Calculated properties

zinc-blende GaAs, O_As–Si_Ga, charge +1, spin 1/2, about C1 symmetry, nucleus: As with 4 Ga at 2.44 to 2.46 Å, 2.46 Å from the atom with the most spin by hybrid DFT (HSE06) (remark: this charge is never the stable one; the isotropic part lacks core polarization; in a test radical the isotropic part was over 25% off the all-electron value) → ⁷⁵As isotropic hyperfine coupling constant a_iso 83.3 MHz, axial component T of the As-75 hyperfine tensor (A∥ = a_iso + 2T) 16.2 MHz
4H-SiC [P63mc], As on Si's site next to vanadium (V, which isn't a vacancy) on Si's site, 4H polytype, charge 0, spin 1, on the hexagonal site of Si and the quasi-cubic site of Si, about Cs symmetry, nucleus: As with 4 C at 1.89 to 1.94 Å, part of the defect, 3.17 Å from the atom with the most spin by PBEsol on HSE06 geometries (remark: the isotropic part lacks core polarization; in a test radical the isotropic part was over 25% off the all-electron value) → ⁷⁵As isotropic hyperfine coupling constant a_iso 139 MHz, axial component T of the As-75 hyperfine tensor (A∥ = a_iso + 2T) 2.14 MHz
wurtzite GaN, As_N–Li_Ga, charge -1, spin 1/2, about C3v symmetry, nucleus: As with 3 Ga at 2.30 Å and 1 Li at 2.39 Å, part of the defect and with the most spin by hybrid DFT (HSE06) (remark: the isotropic part lacks core polarization; in a test radical the isotropic part was over 25% off the all-electron value) → ⁷⁵As isotropic hyperfine coupling constant a_iso 644 MHz, axial component T of the As-75 hyperfine tensor (A∥ = a_iso + 2T) 185 MHz